First-principles data

Compound  System  Functional  Effective coordination number of Y  Mean bond length at Y sites [Å]  Effective coordination number of Hf  Mean bond length at Hf sites [Å]  Effective coordination number of O  Mean bond length at O sites [Å]
antipolar orthorhombic (Pbca) HfO₂ with Y on 6.25% of the cation sites and compensating vacancies on 1.56% of the O sites, the dopants filling adjacent cation planes in turn normal to the polar phase's c axis  Hf₃₀Y₂O₆₃ supercell, zero stress  r2SCAN+rVV10  5.9  2.228  6.8  2.134  3.4  2.136